Computed values

rock-salt magnesium telluride
functional: the study of doping limits (r2SCAN, against HSE06's band edges)
EC − EF at the n-type doping limit: -0.91 eV
EF − EV at the p-type doping limit: -0.08 eV
lower of the n-type and p-type doping limits: -0.91 eV

rhombohedral PdSr4O6 (space group R-3c, rhombohedral)
functional: the study of doping limits (r2SCAN, against HSE06's band edges)
EC − EF at the n-type doping limit: 0.76 eV
EF − EV at the p-type doping limit: 0.50 eV
lower of the n-type and p-type doping limits: 0.50 eV

monoclinic Ga2Na2S3 (space group C2/m, monoclinic)
functional: the study of doping limits (r2SCAN+rVV10, against HSE06's band edges)
EC − EF at the n-type doping limit: 0.68 eV
EF − EV at the p-type doping limit: -0.20 eV

MgGeP2 (space group I-42d)
functional: the study of doping limits (r2SCAN, against HSE06's band edges)
EC − EF at the n-type doping limit: 0.18 eV
EF − EV at the p-type doping limit: 0.39 eV
lower of the n-type and p-type doping limits: 0.18 eV

tetragonal Cu9SbAs2S12 (space group I-42m, tetragonal)
functional: the study of doping limits (r2SCAN, against HSE06's band edges)
EC − EF at the n-type doping limit: -0.006 eV
EF − EV at the p-type doping limit: -1.16 eV

B-Nb2O5 (space group C2/c)
functional: the study of doping limits (r2SCAN, against HSE06's band edges)
EC − EF at the n-type doping limit: -0.35 eV
EF − EV at the p-type doping limit: 1.82 eV

SbO(PO4) (space group C2/c)
functional: the study of doping limits (r2SCAN, against HSE06's band edges)
EC − EF at the n-type doping limit: -0.88 eV
EF − EV at the p-type doping limit: 1.15 eV

rhombohedral In4CdSb4S (space group R3m, rhombohedral)
functional: the study of doping limits (r2SCAN+rVV10, against HSE06's band edges)
EC − EF at the n-type doping limit: -0.171 eV
EF − EV at the p-type doping limit: -0.33 eV

orthorhombic SnCu2Se2S (space group Cmc21, orthorhombic)
functional: the study of doping limits (r2SCAN+rVV10, against HSE06's band edges)
EC − EF at the n-type doping limit: -0.21 eV
EF − EV at the p-type doping limit: -0.46 eV

rhombohedral SrTl2Te2 (space group R-3m, rhombohedral)
functional: the study of doping limits (r2SCAN, against HSE06's band edges)
EC − EF at the n-type doping limit: 1.01 eV
EF − EV at the p-type doping limit: -0.89 eV

wurtz-stannite CdLi2SiS4
functional: the study of doping limits (r2SCAN, against HSE06's band edges)
EC − EF at the n-type doping limit: 1.06 eV
EF − EV at the p-type doping limit: 0.97 eV

orthorhombic CdSmCsTe3 (space group Cmcm, orthorhombic)
functional: the study of doping limits (r2SCAN+rVV10, against HSE06's band edges)
EC − EF at the n-type doping limit: 0.29 eV
EF − EV at the p-type doping limit: -0.08 eV
larger of the n-type and p-type doping limits: 0.29 eV

rhombohedral Al4C3 (space group R-3m)
functional: the study of doping limits (r2SCAN, against HSE06's band edges)
EC − EF at the n-type doping limit: -0.15 eV
EF − EV at the p-type doping limit: 0.10 eV

CuHg2AlS4 (space group I-4)
functional: the study of doping limits (r2SCAN+rVV10, against HSE06's band edges)
EC − EF at the n-type doping limit: 0.19 eV
EF − EV at the p-type doping limit: 0.32 eV
larger of the n-type and p-type doping limits: 0.32 eV

CdIn2Se4 (space group P-42m)
functional: the study of doping limits (r2SCAN+rVV10, against HSE06's band edges)
EC − EF at the n-type doping limit: -0.35 eV
EF − EV at the p-type doping limit: 0.95 eV

Ag2InGaTe2Se2 (space group C2)
functional: the study of doping limits (r2SCAN+rVV10, against HSE06's band edges)
EC − EF at the n-type doping limit: 0.262 eV
EF − EV at the p-type doping limit: 0.10 eV